First-principles data

compound  symmetry  system  theory  remark  substitution energy [eV]
Ti3Sn  Pm-3m  Rh_Ti defect, 1 in 24  HSE06  -  -0.57
BC8 elemental silicon  -  Ag_Si defect, 1 in 64  PBEsol  doubtful  1.10
kesterite copper zinc tin sulphide  -  Si_Zn defect, 1 in 4  LDA  doubtful: it includes the strain energy of another functional's geometry  2.10
ordered Cd0.5Hg0.5Te  P3m1  Zn_Hg defect (site 2 of 2), 1 in 8  r2SCAN  -  -0.65
YScCu2Ga2  P-3m1  Ti substituting for Sc, 1 in 6  r2SCAN  -  0.63
ZnAl5S8  F-43m  Se_S defect (next to 3 Al and 1 Zn), 1 in 32  WC  doubtful: it includes the strain energy of another functional's geometry  0.72
ScTaGa  P4/nmm  Si_Ga defect, 1 in 8  r2SCAN  -  -0.60
MgYbGa4  P-6m2  Ca_Yb defect, 1 in 6  r2SCAN  doubtful  0.35
keithconnite (Pd20Te7)  -  Se_Te defect (12-fold site), 1 in 14  HSE06  doubtful: it includes the strain energy of another functional's geometry  1.04
monoclinic yttrium orthoniobate  -  Sc_Nb defect, 1 in 4  vdW-DF-cx  doubtful: it includes the strain energy of another functional's geometry  3.24
antiperovskite Sr3NBi  -  Ge_N defect, 1 in 7  WC  doubtful: it includes the strain energy of another functional's geometry  3.44
ordered InP0.625As0.375  P3m1  S_P defect (site 5 of 5), 1 in 15  GAM  doubtful: it includes the strain energy of another functional's geometry  -0.13
In3GaAs2Sb2  Pmm2  Pb_In defect (site 2 of 2), 1 in 12  HSE06  doubtful: it includes the strain energy of another functional's geometry  1.30
Ta6MoC7  C2/m  Hf_Ta defect (site 1 of 3), 1 in 18  TM  doubtful: it includes the strain energy of another functional's geometry  -0.90
V3Cr4  R-3  Ti_Cr defect (next to 8 Cr), 1 in 16  r2SCAN  -  0.30
AgCd2TlS4  I-42m  Cl_S defect, 1 in 16  SevenNet-l3i5+D3(BJ) (machine-learned potential)  -  -0.71
Ba2Ti6O13  C2/m  Lu substituting for Ti (site 3 of 3), 1 in 12  vdW-DF-cx  doubtful: it includes the strain energy of another functional's geometry  -0.59
BaPdSiGe2  I4mm  As substituting for Ge, 1 in 10  HSE06  doubtful: it includes the strain energy of another functional's geometry  -0.32
alpha-tungstia  P4/ncc  In_W defect, 1 in 8  r2SCAN  doubtful  9.37
ditantalum pentoxide (Ta2O5)  Cmmm  Ag_Ta defect, 1 in 8  r2SCAN  -  14.52
Ga4As3Bi  C2  Zn substituting for Ga (next to 2 As and 2 Bi), 1 in 24  PBEsol  -  0.24
TiIr2  C2/m  Fe_Ir defect (next to 7 Ir and 5 Ti), 1 in 24  r2SCAN  -  1.06
MoReSn2S8  P1  Sb_Sn defect (site 1 of 2), 1 in 6  r2SCAN  doubtful: it includes the strain energy of another functional's geometry  0.60
Ca4IrO6  R-3c  Hf substituting for Ca (6-fold site), 1 in 16  MACE-MPA-0 (machine-learned potential)  -  -2.43
Mg5In  C2  Zn_Mg defect (site 5 of 5), 1 in 50  r2SCAN  -  0.16
Ir3PtCu4  C2/m  Au substituting for Cu (next to 6 Cu and 6 Ir), 1 in 16  HSE06  -  0.20
Cd2Hg2SeTe3  Pm  Mn_Cd defect (next to 1 Se and 3 Te), 1 in 8  GAM  doubtful: it includes the strain energy of another functional's geometry  0.01
Zr5In  P-62m  Cd_In defect, 1 in 6  HSE06  -  0.77
Pb8SSe6Te  Cmmm  Cl_Se defect (site 2 of 2), 1 in 12  rev-vdW-DF2  doubtful: it includes the strain energy of another functional's geometry  -0.42
Zr2Ge3SiN8  R3m  Sn_Si defect, 1 in 4  HSE06  doubtful: it includes the strain energy of another functional's geometry  2.42
indium(II) selenide (InSe)  Pmmn  Sn_In defect (6-fold site), 1 in 12  HSE06  doubtful: it includes the strain energy of another functional's geometry  0.30
HfRuGa5  P4/mmm  Ti_Hf defect, 1 in 4  HSE06  -  0.40